DFT results

Formula, Space group, System, Functional, Remark, Result
Ta5Mo3, C2/m, -, HSE06, doubtful: it includes the strain energy of another functional's geometry, heat of formation -0.17 eV per atom
CoAuNa2O4, "Amm2, orthorhombic", "(010) surface, 9.0 Å thick", HSE06, not the ground state, CBM depth below vacuum 3.08 eV
SnZrScC, "P63mc, hexagonal", "(11-20) surface, 6.7 Å thick", HSE06, -, workfunction 3.08 eV
Al3InAu4Ca2, "P-4m2, tetragonal", "neutral calcium self-interstitial, 30-atom simulation cell", r2SCAN, -, maximum atomic displacement in the host lattice 1.598 Å
CoFe2Mn2, "R3m, rhombohedral", "(11-20) surface, 4.8 Å thick", SevenNet-l3i5 (machine-learned potential), -, surface energy 2.33 J/m2
BaTeSe2, "P4mm, tetragonal", "yttrium on the barium site, 1 out of 8", r2SCAN, "doubtful: the average over energy may be far from the value at the Fermi level itself, and can even change the other way", DOS near EF (about ±0.4 eV) 0.216 states/eV per atom
TlRbS, "R3m, rhombohedral", "radium on the rubidium site, 1 out of 12", r2SCAN, -, net spin magnetic moment per cell 1 Bohr magnetons; largest atomic spin magnetic moment 0.094 Bohr magnetons
AgRaLiAs2, "I-4m2, tetragonal", "(100) surface, 9.2 Å thick", MVS, -, CBM depth below vacuum 2.51 eV
MgB2C2, "Pnnm, orthorhombic", -, HSE06, -, calculated largest gap near EF 2.252 eV; calculated energy gap between occupied and unoccupied states 2.252 eV
Ni2HfSi2, "I4/mmm, tetragonal", "antimony on the nickel site, 1 out of 10", r2SCAN, -, DOS near EF (about ±0.4 eV) 0.367 states/eV per atom
Hf2Zr3Se7Te3, P1, "P substituting for Se (site 4 of 7), 1 in 14", HSE06+D3(BJ), -, DOS near EF (about ±0.4 eV) 0.113 states/eV per atom
Y3Pt2Zn9, C2/m, "neutral Pt-on-Zn antisite (5-fold site), 28-atom cell, from the pure elements", HSE06, doubtful: it includes the strain energy of another functional's geometry, defect formation energy -1.33 eV
InZr4Hf, "P2/m, monoclinic", -, r2SCAN, -, lattice constant a 4.458 Å; b lattice parameter 4.413 Å; lattice constant c 7.245 Å; volumetric mass density 8.060 g/cm3; average nearest-neighbor distance ⟨dNN⟩ 3.136 Å; average bond length from Hf to its 12 closest atoms 3.163 Å
FeCaBa2O6, "Fm-3m, cubic", "neutral barium vacancy, 30-site supercell, all Δμ = 0 relative to the elemental phases", r2SCAN, doubtful, defect formation energy 9.08 eV
Co6TiSi6, "P6/mmm, hexagonal", "(10-11) surface, 3.6 Å thick", MACE-MPA-0 (machine-learned potential), -, surface energy 1.86 J/m2
Li4Mn2Br7Cl, Imm2, far pair, HSE06, -, lattice constant a 7.722 Å; b lattice parameter 15.42 Å; lattice constant c 11.08 Å; minimum Cl–Cl separation 6.753 Å
InAuPt2La3Mg2, "Amm2, orthorhombic", "neutral lanthanum self-interstitial, 36-site supercell, all Δμ = 0 relative to the elemental phases", SevenNet-l3i5 (machine-learned potential), -, defect formation energy 2.58 eV
AgTa, "Pm-3m, cubic", -, EAM (force field), -, enthalpy of mixing ΔH_mix with respect to pure Im-3m tantalum and Im-3m silver 508.3 meV atom⁻¹
Al9TaTi2, "Fmmm, orthorhombic", "neutral interstitial hydrogen, 36-atom simulation cell", HSE06, -, DOS near EF (about ±0.4 eV) 0.233 states/eV per atom
WNbTe4, "Cm, monoclinic", -, r2SCAN+D3(BJ), -, volume 26.0 Å^3/atom
Sn2In, -, "(001)-oriented film, roughly 7 Å in thickness, outermost Sn sites occupied by Si", HSE06, doubtful, workfunction 4.77 eV
cubic spinel Ga2ZnO4, -, "hafnium on the gallium site, 1 out of 8", HSE06, -, calculated largest gap near EF 3.865 eV; calculated energy gap between occupied and unoccupied states 0.000 eV
FeRuTi6, -, "(100)-oriented film, thickness ≈ 11 Å, indexed as {110} in the underlying tetragonal cell, Mn substituted for the outermost Fe", r2SCAN, -, calculated VBM–CBM gap 0.00 eV
Al3In5N8, "Pm, monoclinic", "oxygen on the nitrogen site (site 1 of 6), 1 out of 16", r2SCAN, -, ΔE_sub -2.06 eV
ZnGaInO4, "R3m, rhombohedral", "arsenic on the gallium site, 1 out of 4", TM, doubtful: it includes the strain energy of another functional's geometry, ΔE_sub 3.43 eV
AlGa4Pd, "I4/mcm, tetragonal", "neutral palladium-on-gallium antisite defect, 24-site supercell, all Δμ = 0 relative to the elemental phases", PET-OMAD-S (machine-learned potential), -, defect formation energy -0.88 eV
Al4NiPtRu2, "P4mm, tetragonal", -, HSE06, -, DOS near EF (about ±0.2 eV) 0.251 states/eV per atom
AlGaSb2, "Pmn21, orthorhombic", "(100) surface, 13.0 Å thick", PBEsol, -, surface energy 0.52 J/m2
Al4PAs2Sb, "I-42m, tetragonal", "(100) surface, 8.6 Å thick", LDA, -, CBM depth below vacuum 5.00 eV
AuKCl2, "C2/m, monoclinic", -, PBEsol, -, calculated VBM–CBM gap 3.57 eV
RhZrAs, "F-43m, cubic", -, PET-OMat-S (machine-learned potential), -, compression modulus 143 GPa
V3WCr, C2/m, "(001) surface, 5.8 Å film", r2SCAN, -, surface energy 3.20 J/m2